DFT results

| Compound | Symmetry | System | Functional | Remark | ²⁷Al isotropic hyperfine coupling constant [MHz] | b(²⁷Al) = (A<sub>∥</sub> − A<sub>iso</sub>)/2 [MHz] |
|---|---|---|---|---|---|---|
| wurtzite AlN | P63mc | Zr on Al's site next to a vacancy of N, charge -1, spin 1/2, about Cs symmetry, nucleus: Al with 4 N at 1.87 to 1.90 Å, 3.32 Å from the atom with the most spin, mean of 2 alike | HSE06 | the isotropic part lacks core polarization | 7.95 | 0.74 |